DFT results

PBEsol gives a 2D form of MnCuSSe (remark: not the ground state) an electronic DOS in a window of about ±0.2 eV centered on the Fermi energy of 0.565 states/eV per atom, a spin polarization near EF of 95.15 % and a largest on-site spin moment of 3.351 μB.